First-principles data

According to r2SCAN-L, LiCo2Si in Fm-3m (using the MnCo2Si cell parameters) has an electronic density of states near the Fermi level (within about 0.2 eV) of 0.529 states/eV per atom, an avg. Fermi velocity v_F of 4.177 10⁵ m/s and a maximum site-projected spin moment of 0.005 μ_B. At the HSE06 hybrid DFT level, V3Mo2Ru in P4/mmm shows an electronic density of states near the Fermi level (within about 0.2 eV) of 0.464 states/eV per atom. According to HSEsol, NiSn in P6_3/mmc (-1.5% strain applied along the [0001] axis) has an electronic density of states near the Fermi level (within about 0.2 eV) of 0.365 states/eV per atom, an avg. Fermi velocity v_F of 10.07 10⁵ m/s, an E_strained − E_unstrained of 2.089 meV/atom and a σ (uniaxial, tension positive) of -2.514 GPa. At the DFT (PBEsol) level, CaFe2Al3 in P4/mmm (remark: doubtful: it relaxed to a cell whose proportions differ from the given one's by over 8%) shows an electronic density of states near the Fermi level (within about 0.2 eV) of 0.905 states/eV per atom, a degree of spin polarisation around E_F of -55.77 %, an arithmetic mean of the Voigt and Reuss shear moduli of 67.31 GPa, an E_VRH of 166.2 GPa, an elastic modulus C11 of 165.3 GPa and an elastic modulus C12 of 84.18 GPa.